First-principles data

HSE06 predicts that La₆GeTe₃S₂ [C2/m, No. 12] (+1.2% uniaxial deformation along [010]) has a computed band-gap energy of 0.00 eV.
r²SCAN predicts that Li₂Ga₂S₃Te [C2, No. 5] has a Debye temperature Θ_D from the average sound velocity of 288.6 K.
HSE06 predicts that Sc₃Sb₂Te [P3̄m1, No. 164] has a ΔE_f of -1.21 eV/atom.
PBEsol predicts that LiCdSeH [R3̄m, No. 166] (fixed LiZnSeH cell) has a computed band-gap energy of 1.39 eV.
PBEsol gives the iron nickel arsenide FeNi₅As [P4/mmm, No. 123] a softest optical mode frequency at q = 0 (negative if unstable) of 154.6 cm-1.
HSE06 gives MnNi₃Co intermetallic [I4mm, No. 107] (remark: doubtful: it includes the strain energy of another functional's geometry) a ΔE_f of -0.10 eV/atom.
r²SCAN gives the vanadium manganese gallium carbide V₃MnGa₂C₂ [P3m1, No. 156] a length of lattice vector a of 2.922 Å, a lattice parameter c of 12.72 Å, a theoretical density of 6.555 g cm⁻³ and an average nearest-neighbour interatomic distance of 2.177 Å.
SevenNet-l3i5 (machine-learned potential) predicts that Pb3Hg2S5 [C2/m] (remark: without LO-TO splitting) has a highest phonon wavenumber at q = 0 (without LO–TO splitting) of 240 cm-1.
r2SCAN+D3(BJ) gives C3H5NSe2 [P-1] a V/N of 12.8 Å³ per atom.
PET-OMat-S (machine-learned potential) predicts that HfSc2Zn3 [P4/mmm] has a ΔE_f of -0.32 eV/atom.
PBEsol gives V₂Si₅C₇ [R3m, No. 160] a V/N of 10.6 Å³ per atom.
r²SCAN gives Ag₂GeSTe₂ [Cmc2₁, No. 36] (uniaxial [100] strain of +1.6%, laterally clamped) an optical transition energy (median) of 2.881 eV, a strain energy per atom of 1.214 meV per atom and an axial stress under uniaxial loading (tensile positive) of 0.931 GPa.
MACE-MPA-0+D3(BJ) (machine-learned potential) predicts that AlScGe₂O₇ [C2, No. 5] has a V/N of 11.5 Å³ per atom.
SCAN predicts that the magnesium bismuth oxide MgBi₂O₆ [P4̄2₁m, No. 113] has a ΔE_f of -1.24 eV/atom.
MN12-SX predicts that carborundum [P3m1, No. 156] has a computed band-gap energy of 2.82 eV. In experiments on SiC (4H, P63mc), the band gap is 3.3 eV (indirect).
HISS predicts that BaCoF6 [R-3m] has a computed band-gap energy of 3.56 eV.